{"formula": "Zn diffusion in the fcc Ir matrix, away from grain boundaries", "xc": "RPBE", "remark": "the same calculation in r2SCAN missed its lab check", "activation energy for migration of the Zn–vacancy pair on Ir sites [eV]": 2.33}